Calculations on CCr3Ge in #63 with GGA-PBE yield a formation energy per atom of -0.08 eV per atom.